formula & method & remark & volumetric mass density of the gate dielectric [g cm⁻³] & optical permittivity of the dielectric \\
\hline
a-AlLaO3 gate dielectric on 4H-SiC & r²SCAN & a learned potential made the glass & 4.78 & 3.42 \\
amorphous Zr1O1.22N0.52 on GaN & r²SCAN & a learned potential made the glass & 5.44 & 5.66 \\